Simulation summary

Compound & Symmetry & Functional & Mean atomic volume [Å³/atom] \\
\hline
rhombohedral Cd$_2$Zn$_4$S$_5$Se & R3m & r²SCAN+D3(BJ) & 22 \\
ScPdNi4 & F-43m & LDA & 12 \\